Simulation summary

Q: What does PBEsol give for tetragonal ZnK3Cl5 (I4/mcm, No. 140)?
A: The density is 2.453 g/cm³, the mean distance to the nearest neighbour is 2.662 Å, the lattice constant a is 8.398 Å, the lattice constant c is 13.82 Å and the mean distance from the K site to its first shell of neighbours is 3.319 Å.

Task: estimate the PBE result for orthorhombic Zn3Ge3P4Br4 (Imm2, No. 44).
Answer: density 4.130 g/cm³, mean distance to the nearest neighbour 2.497 Å, lattice constant a 7.685 Å, lattice constant b 7.778 Å, lattice constant c 11.54 Å and mean distance from the Br site to its first shell of neighbours 2.905 Å

Q: What does rev-vdW-DF2 give for Ga2AsBr (R3m)?
A: The density is 4.321 g/cm³, the mean distance to the nearest neighbour is 2.563 Å, the lattice constant a is 4.045 Å, the lattice constant c is 23.95 Å and the mean distance from the As site to its 3 nearest neighbours is 2.435 Å.

Q: What does PBEsol give for ZrCoSi4 (Amm2)?
A: The density is 5.219 g/cm³, the mean distance to the nearest neighbour is 2.455 Å, the lattice constant a is 3.675 Å, the lattice constant b is 3.537 Å, the lattice constant c is 12.85 Å and the mean distance from the Co site to its 10 nearest neighbours is 2.515 Å.

Q: What does r2SCAN give for cubic CaP6 (Pm-3m, No. 221)?
A: The density is 1.933 g/cm³, the mean distance to the nearest neighbour is 2.315 Å, the lattice constant a is 5.789 Å and the mean distance from the P site to its 5 nearest neighbours is 2.544 Å.

Q: What does PBE+D3(BJ) give for PbSnPBi (R3m)?
A: The density is 6.304 g/cm³, the mean distance to the nearest neighbour is 2.671 Å, the lattice constant a is 4.376 Å, the lattice constant c is 26.97 Å and the mean distance from the Bi site to its 3 nearest neighbours is 2.905 Å.

Q: What does r2SCAN give for TaWNbP3 (Cm)?
A: The density is 9.919 g/cm³, the mean distance to the nearest neighbour is 2.490 Å, the lattice constant a is 8.677 Å, the lattice constant b is 3.294 Å, the lattice constant c is 6.582 Å and the β of the conventional cell is 101.5 °.

Q: What does PBEsol give for hexagonal ordered ZnS0.5Se0.5 (P6_3mc, No. 186)?
A: The density is 4.836 g/cm³, the mean distance to the nearest neighbour is 2.348 Å, the lattice constant a is 3.881 Å, the lattice constant c is 12.73 Å and the mean distance from the Zn site to its 4 nearest neighbours is 2.381 Å.

Experimentally, AuCu3 (Pm-3m) has a = 3.75 Å (L1_2).
Q: What does PBE give for auricupride (AuCu3)?
A: The density is 11.90 g/cm³, the mean distance to the nearest neighbour is 2.674 Å, the lattice constant a is 3.782 Å and the mean distance from the Cu site to its 12 nearest neighbours is 2.674 Å.

Task: estimate the LDA result for triclinic WHfGeSiO8 (P-1, No. 2).
Answer: density 8.194 g/cm³, mean distance to the nearest neighbour 1.839 Å, lattice constant a 4.589 Å, lattice constant b 5.380 Å, lattice constant c 5.386 Å and mean distance from the W site to its 6 nearest neighbours 1.990 Å

Task: estimate the PBEsol result for rhombohedral HfSi6C7 (R3m, No. 160).
Answer: density 4.628 g/cm³, mean distance to the nearest neighbour 1.907 Å, lattice constant a 3.131 Å, lattice constant c 54.65 Å and mean distance from the Hf site to its 4 nearest neighbours 2.097 Å

As measured, Ca (Im-3m) has a density of 1.483 g/cm³ (bcc, 773 K, X-ray) and a = 4.48 Å (γ, bcc).
Q: What does PBE give for cubic Ca (Im-3m, No. 229)?
A: The density is 1.577 g/cm³, the mean distance to the nearest neighbour is 3.799 Å, the lattice constant a is 4.386 Å and the mean distance from the Ca site to its 8 nearest neighbours is 3.799 Å.